First-principles data

GGA-PBEsol predicts that a Pb_In center in La3InO6 (space group Cmc2_1) (substituted fraction x = 1/4) has a total magnetic moment per cell of 1 μ_B and a largest atomic spin magnetic moment of 0.252 μ_B. r²SCAN predicts that Ca2Pt4Ga3Al (space group P-4m2) has a lattice constant a of 4.113 Å and a c lattice constant of 10.94 Å. r²SCAN predicts that Cr3W3Os2S8 (space group P1) has a cell volume per atom of 15.0 A^3/atom. r²SCAN gives Ti6C3N2 (space group C2/m) a cell volume per atom of 10.8 A^3/atom.